Task: estimate the HSE06 (relaxed in HSE06) result for hydrogen interstitial (H_i) in a-In-Ga-Zn-O with In:Ga:Zn = 5:1:3 (independent structural model 4 with 168 atoms) (remark: a learned potential made the glass; the activation energy is too high, to judge by measurements).
Answer: long-range migration enthalpy Em from the ground-state site, q = +1 1.19 eV

Q: What does DD-r2SCAN give for a V_O-Al_Hf pair in baddeleyite-type HfO₂ (O site surrounded by 4 Hf atoms averaging 2.20 Å away, m_tot(q = 0) = 1 μB, m_tot(q = -1) = 0 μB, q = 0 not in its ground-state configuration) (remark: such values missed their lab check)?
A: The Franck–Condon shift dFC in charge state 0, from the geometry of charge state -1 is 1.03 eV, the Huang–Rhys factor in charge state 0, starting from the geometry of charge state -1 is 30, the effective vibrational energy ħΩ of the charge 0 state along the 0/-1 configuration coordinate is 28 meV, the Franck–Condon shift dFC in charge state -1, from the geometry of charge state 0 is 1.02 eV, the Huang–Rhys factor in charge state -1, starting from the geometry of charge state 0 is 29 and the effective vibrational energy ħΩ of the charge -1 state along the 0/-1 configuration coordinate is 29 meV.

Q: What does DD-r2SCAN give for a Fᵢ-P_N pair in wurtzite GaN (P6₃mc, no. 186) (total magnetic moment 0 μB for q = +3 and 1 μB for q = +2, metastable configuration at q = +3) (remark: it has rearranged away from the named sites; one charge is never the lowest (negative U))?
A: The ΔQ (+3/+2) is 2.82 amu^½ Å and the max. atomic displacement, +3/+2 is 0.20 angstrom.

Task: estimate the rev-vdW-DF2 result for a single Ni adatom on bare Si(100), with buckled dimers (p(2×2)) (remark: the same calculation in r2SCAN+rVV10 missed its lab check on barriers; the adatom is metastable, as it's lower once it enters or rearranges the surface; it may sink or react before it hops; it lies within the top layers, so is no ordinary adatom).
Answer: minimum activation energy for surface diffusion by hopping 0.560 eV